With r2SCAN+rVV10, we obtain for polar orthorhombic HfO<sub>2</sub> whose cation sites are 6.25% Al and 6.25% Gd, with 3.12% of the O sites vacant to compensate (stress-free, one Hf<sub>28</sub>Al<sub>2</sub>Gd<sub>2</sub>O<sub>62</sub> SQS, monodomain, 1 = long axis, 3 = polarization direction with fluorite as the nonpolar reference) (remark: the polar phase is strongly distorted; functionals disagree widely) an e33 (clamped-ion) of 0.34 C/m² and an e33^int of -0.74 C/m².